First-principles data

Formula & Space group & Method & Result \\
\hline
Mg2AgGaS4 & I-42m & PET-MAD-S 1.6 (machine-learned potential) & shear modulus (VRH average) 20.30 GPa; E_Hill 54.78 GPa; C11 78.49 GPa; C12 53.41 GPa; C13 52.39 GPa; C33 72.27 GPa \\
MgScCo2Ni2 & Imm2 & PET-OMat-S (machine-learned potential) & shear modulus (VRH average) 63.89 GPa; E_Hill 164.3 GPa; maximum phonon frequency at Γ (simulation cell) 332.9 cm⁻¹; ΔE_mix vs. F-43m MgScNi4 and F-43m MgScCo4 15.01 meV per atom; ν_VRH 0.286; longitudinal sound velocity v_l (polycrystalline) 5.816 km s⁻¹ \\
ScGa2AlN4 & P2/m & MACE-MPA-0 (machine-learned potential) & shear modulus (VRH average) 100.6 GPa; E_Hill 260.9 GPa; ν_VRH 0.296; longitudinal sound velocity v_l (polycrystalline) 7.882 km s⁻¹; polycrystalline shear wave velocity 4.241 km s⁻¹; Debye temperature from elastic wave velocities 656.0 K \\
ZrVCr4 & F-43m & MACE-MPA-0 (machine-learned potential) & shear modulus (VRH average) 37.85 GPa; E_Hill 105.1 GPa; maximum phonon frequency at Γ (simulation cell) 284.6 cm⁻¹; ΔE_mix vs. Fd-3m ZrCr2 and Fd-3m VCr2 44.21 meV per atom; ν_VRH 0.389; longitudinal sound velocity v_l (polycrystalline) 5.473 km s⁻¹ \\
MgCdHg2S4 & Pm & MACE-MPA-0 (machine-learned potential) & shear modulus (VRH average) 14.85 GPa; E_Hill 40.51 GPa; maximum phonon frequency at Γ (simulation cell) 305.0 cm⁻¹; ΔE_mix vs. Pmc21 MgHgS2 and Pmc21 CdHgS2 2.592 meV per atom; ν_VRH 0.364; longitudinal sound velocity v_l (polycrystalline) 3.608 km s⁻¹ \\
Y2PtCu & Amm2 & PET-OMat-S (machine-learned potential) & shear modulus (VRH average) 25.89 GPa; E_Hill 70.37 GPa; ν_VRH 0.359; longitudinal sound velocity v_l (polycrystalline) 3.783 km s⁻¹; polycrystalline shear wave velocity 1.775 km s⁻¹; Debye temperature from elastic wave velocities 212.2 K \\
Cs4Ca4SbPAs2 & I4mm & PET-MAD-S 1.6 (machine-learned potential) & shear modulus (VRH average) 11.87 GPa; E_Hill 29.82 GPa; maximum phonon frequency at Γ (simulation cell) 249.9 cm⁻¹; ΔE_mix vs. P4mm Cs2Ca2PAs and P4mm Cs2Ca2SbAs 1.754 meV per atom; ν_VRH 0.256; longitudinal sound velocity v_l (polycrystalline) 3.168 km s⁻¹ \\
KBaSb & F-43m & PBEsol & shear modulus (VRH average) 9.79 GPa; E_Hill 25.38 GPa; C11 36.75 GPa; C12 12.84 GPa; C44 8.56 GPa; ν_VRH 0.297 \\
CaHgIn2F10 & P-1 & SevenNet-0 (machine-learned potential) & shear modulus (VRH average) 11.74 GPa; E_Hill 29.85 GPa; ν_VRH 0.271; longitudinal sound velocity v_l (polycrystalline) 2.841 km s⁻¹; polycrystalline shear wave velocity 1.592 km s⁻¹; Debye temperature from elastic wave velocities 205.6 K \\
SrSb2HfO6 & R3 & PBEsol & shear modulus (VRH average) 18.30 GPa; E_Hill 44.82 GPa; C11 92.51 GPa; C12 53.61 GPa; C13 3.32 GPa \\
Pb3SiGe4 & Amm2 & PET-MAD-S 1.6 (machine-learned potential) & shear modulus (VRH average) 21.63 GPa; E_Hill 56.64 GPa; ν_VRH 0.309; longitudinal sound velocity v_l (polycrystalline) 3.422 km s⁻¹; polycrystalline shear wave velocity 1.798 km s⁻¹; Debye temperature from elastic wave velocities 194.5 K \\
V4Au2CN & P-3m1 & PET-OMAD-S (machine-learned potential) & shear modulus (VRH average) 84.13 GPa; E_Hill 221.2 GPa; C11 303.9 GPa; C12 136.8 GPa; C13 146.7 GPa; C33 321.5 GPa \\